Computed values

- Si(001) with an overlayer of SiO2 (model 3), Si atom (bonded to 4 O at 1.60 to 1.65 Å; 4.8 Å from the defect's centre; 3.0 Å into the amorphous SiO2 from the interface) at interstitial H (charge +1; 4.8 Å into the amorphous SiO2 from the interface) in a stack: PBEsol ΔSCF on HSE06 geometries (remark: atoms' shifts narrowly missed their lab check; one small model of the interface; the frozen core made Si's shifts 12% too large in test molecules) ΔBE (Si 2p, same atom, with defect minus without) 0.64 eV, contribution of initial-state effects to the silicon 2p XPS shift compared with the same atom without the defect 0.66 eV, final-state contribution to the Si 2p core-level shift relative to the same atom without the defect -0.02 eV
- atomistic model 3 of SiO2 on the basal planes of 4H-SiC, Si atom (bonded to 4 C at 1.80 to 1.92 Å; 1.8 Å from the defect's centre; 1.3 Å into the 4H-SiC from the interface at the C face (000-1) of 4H-SiC) at a C dangling bond (backed by three Si) (charge -1; 0.7 Å into the 4H-SiC from the interface at the C face (000-1) of 4H-SiC) in a stack: HSE06 ΔSCF (remark: atoms' shifts narrowly missed their lab check; one small model of the interface; the frozen core made Si's shifts 12% too large in test molecules) ΔBE (Si 2p, same atom, with defect minus without) -1.01 eV
- SiO2 on Si3N4, Si atom (bonded to 3 N at 1.79 to 2.07 Å; 3.5 Å from the defect's centre; 6.2 Å into the amorphous Si3N4 from the interface) at an N vacancy (charge -3; 4.6 Å into the amorphous Si3N4 from the interface) in a stack: PBEsol ΔSCF on HSE06 geometries (remark: atoms' shifts narrowly missed their lab check; one small model of the interface; atoms move off their sites; the frozen core made Si's shifts 12% too large in test molecules; not converged with the cell's size) ΔBE (Si 2p, same atom, with defect minus without) -3.00 eV, contribution of initial-state effects to the silicon 2p XPS shift compared with the same atom without the defect -2.78 eV
- β-Si3N4, Re(Si) defect, charge -1, atom: Si with 4 N at 1.66 to 1.76 Å, 3.0 Å from the defect: HSE06 ΔSCF on r2SCAN geometries (remark: such values missed their lab check; the frozen core may make Si's shifts 10 to 20% too large) Si 2p core-level binding energy shift from the defect-free crystal -1.01 eV